Calculated properties

Ag2MgSnSe4 (space group P-42m)
functional: r2SCAN's bands fitted to HSE06's (with spin-orbit coupling)
HSE06+SOC band gap of the bands used: 0.85 eV

Fe-langasite Fe3Ba3SbSi2O14
functional: r²SCAN
incompressibility: 97 GPa